{"compound": "C", "space_group": "Fd-3m", "system": "Hf on C's site, charge -1, spin 1/2, about D2d symmetry, nucleus: C with 4 C at 1.51 to 1.54 Å, 5.07 Å from the atom with the most spin, mean of 8 alike", "method": "HSE06", "principal ¹³C hyperfine value (smallest in size) [MHz]": 4.86, "principal ¹³C hyperfine value (middle in size) [MHz]": 4.96, "principal ¹³C hyperfine value (largest in size) [MHz]": 5.05, "core-polarization part of the isotropic ¹³C hyperfine coupling [MHz]": 0.22}
{"compound": "4H-SiC", "system": "F-on-C substitution adjacent to a vanadium-on-Si substitution, 4H polytype, charge -1, spin 3/2, on the hexagonal site of Si and the quasi-cubic site of C, about Cs symmetry, nucleus: C with 3 Si at 1.84 to 1.85 Å and 1 V at 2.13 Å, 2.13 Å from the atom with the most spin, mean of 2 alike", "method": "HSE06", "principal ¹³C hyperfine value (smallest in size) [MHz]": -8.87, "principal ¹³C hyperfine value (middle in size) [MHz]": -9.43, "principal ¹³C hyperfine value (largest in size) [MHz]": -10.1, "core-polarization part of the isotropic ¹³C hyperfine coupling [MHz]": 1.29}